First-principles data

low-cristobalite SiO2 (101) facet terminated by single silanols at 4.9/nm², Cl atom (bonded to Al; accepting an H bond from O; one of 2 alike) of intact adsorbed AlMeCl2, surface coverage 0.61 nm⁻² by PBEsol ΔSCF on r2SCAN+rVV10 geometries (remark: its lab check passed, but had no case like this) => EB(Cl 2p3/2) (adsorbate-free surface E_vac = 0, calibrated to one experimental line) 204.80 eV
hydroxylated alpha-phase Al2O3 (0001) with 15.3 × 10¹⁴ bridging OH groups per cm², Cl atom (in Cl2Zr; bonded to Zr; accepting an H bond from O) of the adsorbed product of the step O-H* + O-ZrCl3* → (O)2ZrCl2* + HCl (earlier: ZrCl4 binds at O-H and loses Cl as HCl), surface coverage 0.73 nm⁻² by PBEsol ΔSCF on r2SCAN+rVV10 geometries (remark: its lab check passed, but had no case like this; the product may have lower forms) => EB(Cl 2p3/2) (adsorbate-free surface E_vac = 0, calibrated to one experimental line) 202.73 eV
Ru(0001)-p(2×2)-O (θ = 1/4, hcp sites), Cl atom (bonded to Mo, and to Ru of the surface) of intact adsorbed MoOCl4, surface coverage 0.99 nm⁻² by RPBE ΔSCF on r2SCAN+rVV10 geometries (remark: its lab check passed, but had no case like this; at best metastable, as a reacted form is lower) => Cl 2p3/2 BE (vs. EF, one-point calibration to experiment) 197.97 eV